{"formula": "Na2Hf3Cl8", "sg": "R3m", "case": "under biaxial strain of +4.5% in the (11-20) plane, other dimensions fixed", "xc": "PBEsol", "theoretical energy band gap [eV]": 0.2}
{"formula": "NaLiMn2Te4", "sg": "Pm", "xc": "PBE", "average volume per atom [Å³ per atom]": 30}
{"formula": "Hg2BiBr", "sg": "P3m1", "xc": "TPSS", "theoretical energy band gap [eV]": 0.0}
{"formula": "Ta2Nb2VMoN6", "sg": "P-6", "xc": "PBE", "theoretical energy band gap [eV]": 0.0}
{"formula": "Al2Ge2O5", "sg": "P-3m1", "case": "cell parameters taken from Sc2Ge2O5", "xc": "r²SCAN", "m_e* [m_e]": 0.29}
{"formula": "Co3NiSiPb", "sg": "P3m1", "case": "-0.5% axial strain in the [0001] direction", "xc": "PBEsol", "average strain perpendicular to the loading direction [%]": 0.126}
{"formula": "bismuth oxybromide (BiOBr)", "sg": "Pnma", "case": "(001) plane strained biaxially by +1.5%", "xc": "PET-OMat-S (machine-learned potential)", "strain energy [meV/atom]": 2.046, "mean in-plane stress σ_∥ (positive = tensile) [GPa]": 0.881}
{"formula": "Ti2VS4Se2", "sg": "P3m1", "case": "under biaxial strain of -3% in the (0001) plane, other dimensions fixed", "xc": "LDA", "density of states N(E) averaged over approximately E_F ± 0.2 eV [states/eV per atom]": 0.519, "maximum local spin moment [μB]": 0.000}
{"formula": "AuFeSe2", "sg": "Amm2", "xc": "PBEsol", "average volume per atom [Å³ per atom]": 22}
{"formula": "Ca2MgPbGe2", "sg": "I-4", "xc": "MACE-MPA-0 (machine-learned potential)", "E_f [eV atom⁻¹]": -0.3}
{"formula": "aluminum iodide (AlI3)", "case": "two-dimensional (2D) nanosheet", "xc": "PBEsol", "theoretical smallest direct gap [eV]": 2.427}
{"formula": "Cs2PtC2", "sg": "P-3m1", "case": "-0.75% biaxial strain in the (10-10) plane", "xc": "r²SCAN", "strain energy [meV/atom]": 1.606, "mean in-plane stress σ_∥ (positive = tensile) [GPa]": -1.157}